Compound & Space group & Case & Method & Volume [Å³ per atom] \\
\hline
Sn$_{2}$GeSe$_{6}$ & P$\bar{3}$1m, No. 162 & P = 4.5 GPa & PBE+D3(BJ) & 22.0 \\
MnFePt$_{2}$ & I$\bar{4}$m2, No. 119 & - & PBE & 14.3 \\
ordered PbHf$_{0.5}$Ti$_{0.5}$O$_{3}$ & I4mm, No. 107 & P = 2.5 GPa & r2SCAN & 13.1 \\
PtNiSi$_{2}$ & Pmc2$_{1}$, No. 26 & - & PET-OMAD-S (machine-learned potential) & 13.3 \\